First-principles data

GW (G₀W₀@r2SCAN) gives KCuH3 in I4/mmm a calculated smallest direct gap of 1.139 eV.
BEEF-vdW predicts that La2NiO4 in I4/mmm (strained +5.4% in shear between [100] and [001]) (remark: not the ground state; doubtful) has a shear stress of 3.176 GPa.
r2SCAN+D4 gives CO2-III in Cmce (at 0.5 GPa) a hole mass (harmonic mean over directions) of 2.580 m_e.
r²SCAN predicts that VAl4 in Im-3m has a density of 2.656 g/cm³, a mean distance to the nearest neighbour of 2.527 Å, a lattice constant a of 5.835 Å and a mean distance from the Al site to its 2 nearest neighbours of 2.527 Å.